Simulation summary

O_i near Al2O3/Ga-terminated GaAs(001), 1.0 Å into the amorphous Al2O3 from interface 2, the lower cation-terminated (001) face of GaAs against Al2O3, bonded to 1 Al + 2 Ga at charge +2, bonded to 1 Al + 2 Ga at charge -2 by HISS (remark: one site in one model; includes a wider rearrangement of the stack; the defect moves or rebonds away from this site; not converged with the cell's size; the same calculation in HSE06 missed its lab check) => transition level above valence band of GaAs (0/-2) 1.21 eV
near-interface H interstitial at HfO2 on GaAs(110), 0.2 Å into the GaAs from interface 2, the lower (110) face of GaAs against HfO2, bonded to 1 O at charge +1, bonded to 2 Hf at charge -1 by HSE06 hybrid DFT (remark: one site in one model; one charge is only metastable; this method missed its lab check) => transition level above valence band of GaAs (+1/0) 1.50 eV, transition level below conduction band of GaAs (+1/0) -0.25 eV, transition level above valence band of amorphous HfO2 (+1/0) 4.60 eV, transition level below conduction band of amorphous HfO2 (+1/0) 0.95 eV